Calculated properties

| formula | space group | functional | DOS within ~0.4 eV of EF [states/eV per atom] | isotropic shear modulus μ (Hill approximation) [GPa] | Young's modulus (Voigt–Reuss–Hill average) [GPa] | VRH Poisson's ratio | longitudinal sound velocity vl (polycrystalline) [km/s] | vt (polycrystal) [km/s] |
|---|---|---|---|---|---|---|---|---|
| orthorhombic Ti6CO2 | No. 58 | DFT-PBEsol | 0.752 | 98.14 | 250.6 | 0.277 | 7.939 | 4.412 |